Compound  Symmetry  Theory  Calculated band gap [eV]
Cu2Al  P-3m1  LDA  0.00